| compound | symmetry | case | theory | result |
|---|---|---|---|---|
| hexagonal ScI3 (scandium iodide) | P63/mmc | vacancy on the iodine sublattice (VI) | the study of a defect in DD-RSH-CAM (with r2SCAN+rVV10's lattice and size correction) | depth of the deepest CTL from the closest band edge (DD-RSH-CAM functional) 1.00 eV; EC − ED of the anion vacancy (DD-RSH-CAM) 1.00 eV |
| rhombohedral TmTaC2 | R-3m | - | DFT (r2SCAN) | theoretical density 12.20 g/cm³; formation energy with respect to competing phases -75 meV atom⁻¹; total density of states (TDOS) at EF 0.13 per eV per atom |